Calculated properties

Crystal	Case	Functional	Remark	Effective electron–electron correlation energy U [eV]
O_i in a-InGaZnO4 (quench rate 270 K/ps)	at a site where it rests at charge 0 as a peroxide ion, with O bonded to Zn at 2.02 Å, Ga at 2.06 Å, and O bonded to Ga at 1.98 Å, Zn at 2.03 Å	r2SCAN	a learned potential made the glass; not checked against measurements, and a related check on crystals missed; a single hole may be bound too weakly; one site in one model; includes a lasting rearrangement of the glass	0.09